PBE0-D3(BJ)/SMD//B3LYP-D4 predicts that the Si(OH)F₂-OSi(OH)₃ + OH⁻ + N(CH₃)₄⁺ reaction (aqueous, Si-O cleavage, SiO₂ cluster model) (3 more waters included explicitly, 1 mol dm⁻³ etchant with its components already associated, proceeds associatively) (remark: this method missed its lab check; in ωB97M-V/SMD it lies below a neighboring minimum, so is no barrier from that side) has a Gibbs energy of the first transition state relative to the separated reactants (Si-O forms, 25 °C) of -19.7 kJ/mol.
r2SCAN-D4/SMD//B3LYP-D4 gives H₃PO₄-assisted hydrolysis of the Si–N bond in the SiCN cluster model SiF₃-NHCH₃ in aqueous solution (3 extra explicit H2O, [etchant] = 1 M, associative pathway) (remark: this method missed its lab check; no saddle was found, so a constrained structure stands in for it; in ωB97M-V/SMD it lies below a neighboring minimum, so is no barrier from that side) a Gibbs energy of the first transition state relative to the separated reactants (Si-O forms, 25 °C) of 21.9 kJ/mol.
ωB97M-V/C-PCM//B3LYP-D4 predicts that the aqueous cleavage of the Si-N bond of Si(OH)₃-N(SiH₃)₂ (a cluster model of silicon nitride) by H₂O₂ with its O-O bond intact (3 extra explicit H2O, [etchant] = 1 M, associative pathway) (remark: this method missed its lab check; in ωB97M-V/SMD it lies below a neighboring minimum, so is no barrier from that side) has a Gibbs energy of the first transition state relative to the separated reactants (Si-O forms and H transfer, 25 °C) of 81.1 kJ/mol.
ωB97M-V/C-PCM//B3LYP-D4 gives the aqueous cleavage of the Si-Si bond of Si(OH)3-SiH(SiH3)2 (a cluster model of silicon) by water (3 further explicit waters, in pure water, associative path) (remark: this method missed its lab check; in ωB97M-V/SMD it lies below a neighboring minimum, so is no barrier from that side) a Gibbs energy of the first transition state relative to the separated reactants (Si-O forms, 25 °C) of 53.9 kJ/mol and a Gibbs energy of the third transition state relative to the separated reactants (H transfer, 25 °C) of 51.2 kJ/mol.
ωB97M-V/SMD//B3LYP-D4 gives the aqueous cleavage of the Ge-O bond of Ge(OH)3-OSiH3 (a cluster model of SiGe's oxide) by water (2 further explicit waters, in pure water, associative path) (remark: this method missed its lab check; in ωB97M-V/SMD it lies below a neighboring minimum, so is no barrier from that side) a Gibbs energy of the first transition state relative to the separated reactants (Ge-O forms, 25 °C) of 26.1 kJ/mol, a Gibbs energy of the second transition state relative to the separated reactants (2 H transfers, 25 °C) of 59.3 kJ/mol and a Gibbs energy of the fourth transition state relative to the separated reactants (Ge-O breaks, 25 °C) of 43.9 kJ/mol.
LC-ωPBE-D3(BJ)/SMD//B3LYP-D4 gives the aqueous oxidation of the Ge-Si bond of GeH2F-SiH3 (a cluster model of SiGe) by HO2⁻ (3 further explicit waters, etchant at 1 mol/L, multistep oxidation) (remark: this method missed its lab check; no saddle was found, so a constrained structure stands in for it; in ωB97M-V/SMD it lies below a neighboring minimum, so is no barrier from that side) a Gibbs energy of the first transition state relative to the separated reactants (Ge-O forms, 25 °C) of 11.3 kJ/mol.
PBE0-D3(BJ)/SMD//B3LYP-D4 predicts that the aqueous oxidation of the Si-Ge bond of Si(OH)2-Ge on an edge of a ten-atom cage cut from silicon and capped with H, as on a (100) face, with Si elsewhere (a cluster model of SiGe) by H2O2 (3 further explicit waters, etchant at 1 mol/L, multistep oxidation) (remark: this method missed its lab check; in ωB97M-V/SMD it lies below a neighboring minimum, so is no barrier from that side) has a Gibbs energy of the first transition state relative to the separated reactants (Si-O forms and H transfer, 25 °C) of 55.0 kJ/mol.
PBE0-D3(BJ)/SMD//B3LYP-D4 predicts that the aqueous oxidation of the Ga-N bond of GaCl2(H2O)-NH2 (a cluster model of GaN) by Br2 (3 further explicit waters, etchant at 1 mol/L, multistep oxidation) (remark: this method missed its lab check; no saddle was found, so a constrained structure stands in for it; includes the metal's uptake of water; the metal may hold too few waters) has a Gibbs energy of the first transition state relative to the separated reactants (N-Br forms, 25 °C) of 86.7 kJ/mol.
PBE0-D3(BJ)/SMD//B3LYP-D4 predicts that aqueous hydrolytic cleavage of the Si–Si bond of Si(OH)₃–Si(OH)₃ by water, a molecular cluster model of silicon (extra explicit H2O: 3, medium: pure water, mechanism: associative) (remark: this method missed its lab check; in ωB97M-V/SMD it lies below a neighboring minimum, so is no barrier from that side) has a Gibbs energy of the first transition state relative to the separated reactants (Si-O forms and 2 H transfers, 25 °C) of 75.4 kJ/mol.
ωB97M-V/C-PCM//B3LYP-D4 gives the aqueous oxidation of the Ge-Ge bond of Ge(OGeH3)2(GeH3)-GeH3 (a cluster model of germanium under its native oxide) by HO2⁻ (3 further explicit waters, etchant at 1 mol/L, multistep oxidation) (remark: this method missed its lab check; the vibrations don't confirm a saddle) a Gibbs energy of the first transition state relative to the separated reactants (Ge-O forms, 25 °C) of 29.3 kJ/mol.
ωB97M-V/SMD//B3LYP-D4 predicts that the rupture by the aqueous OH⁻ anion of the silicon-silicon bond in the Si(OSiH₃)(SiH₃)₂-SiH₃ cluster used to model silicon covered by its native oxide (3 extra explicit H2O, [etchant] = 1 M, associative pathway) (remark: this method missed its lab check) has a Gibbs energy of the first transition state relative to the separated reactants (Si-O forms and H transfer, 25 °C) of 30.5 kJ/mol and a Gibbs energy of the second transition state relative to the separated reactants (Si-Si breaks, 25 °C) of 19.8 kJ/mol.
ωB97M-V/C-PCM//B3LYP-D4 predicts that hydrolytic cleavage of the silicon–oxygen bond of the SiO₂ model compound Si(OSiH₃)F₂-OSiH₃ by H₃O⁺ in aqueous acid (no additional explicit H2O molecules, 1 mol/L etchant, associative route) (remark: this method missed its lab check; with so few waters the separated reactants lie too high, so the etchant seems too reactive) has a Gibbs energy of the first transition state relative to the separated reactants (Si-O forms and H transfer, 25 °C) of 84.0 kJ/mol, a Gibbs energy of the intermediate relative to the separated reactants (adduct, 25 °C) of 53.6 kJ/mol, a Gibbs energy of the second transition state relative to the separated reactants (Si-O breaks and H transfer, 25 °C) of 86.0 kJ/mol and a Gibbs energy of the product complex relative to the separated reactants (25 °C) of 37.3 kJ/mol.
r2SCAN-D4/SMD//B3LYP-D4 gives the aqueous cleavage of the Si-O bond of Si((CH2)3NH2)(OH)2-OSiH3 (a cluster model of a low-k film or a silane's monolayer) by water (helped by H3PO4) (3 further explicit waters, etchant at 1 mol/L, associative path) (remark: this method missed its lab check; in ωB97M-V/SMD it lies below a neighboring minimum, so is no barrier from that side) a Gibbs energy of the first transition state relative to the separated reactants (Si-O forms and H transfer, 25 °C) of 25.3 kJ/mol.
LC-ωPBE-D3(BJ)/SMD//B3LYP-D4 gives the aqueous cleavage of the Si-N bond of the silicon oxynitride cluster model Si(OSiH₃)(NH₂)₂-NHSiH₃ by HF with H₃PO₄ (3 more waters included explicitly, 1 mol dm⁻³ etchant with its components already associated, proceeds associatively) (remark: this method missed its lab check) a Gibbs energy of the first transition state relative to the separated reactants (Si-F forms, 25 °C) of -2.9 kJ/mol, a Gibbs energy of the first intermediate relative to the separated reactants (adduct, 25 °C) of -51.1 kJ/mol, a Gibbs energy of the second intermediate relative to the separated reactants (adduct, 25 °C) of -77.2 kJ/mol, a Gibbs energy of the third transition state relative to the separated reactants (Si-O forms, 25 °C) of -40.3 kJ/mol, a Gibbs energy of the third intermediate relative to the separated reactants (adduct, 25 °C) of -74.2 kJ/mol and a Gibbs energy of the fourth transition state relative to the separated reactants (2 H transfers, 25 °C) of -66.3 kJ/mol.
r2SCAN-D4/SMD//B3LYP-D4 gives HCl attack on an AlCl₂(H₂O)-NHAl(OH)₂(H₂O) cluster representing AlN with Al–N bond rupture in aqueous medium (3 additional explicit water molecules, 1 M preassociated etchant, incoming ligand binds to the metal first) (remark: this method missed its lab check; includes the metal's uptake of water; the metal may hold too few waters; forms with a further bridge, which can be much lower, were left out) a Gibbs energy of the first transition state relative to the separated reactants (Al-Cl forms, 25 °C) of -3.2 kJ/mol, a Gibbs energy of the intermediate relative to the separated reactants (with the bond whole and a new group other than water on the metal, 25 °C) of -8.8 kJ/mol, a Gibbs energy of the second transition state relative to the separated reactants (Al-N breaks, 25 °C) of 44.2 kJ/mol and a Gibbs energy of the product complex relative to the separated reactants (25 °C) of -66.1 kJ/mol.
ωB97M-V/SMD//B3LYP-D4 predicts that the aqueous cleavage of the Ge-O bond of Ge(GeH3)2(OH)-OGeH3 (a cluster model of germanium's native oxide) by H2O2 (keeping its O-O bond) (3 extra explicit H2O, [etchant] = 1 M, associative pathway) (remark: this method missed its lab check; in ωB97M-V/SMD it lies below a neighboring minimum, so is no barrier from that side) has a Gibbs energy of the first transition state relative to the separated reactants (Ge-O forms and 2 H transfers, 25 °C) of 89.0 kJ/mol and a Gibbs energy of the second transition state relative to the separated reactants (H transfer, 25 °C) of 87.7 kJ/mol.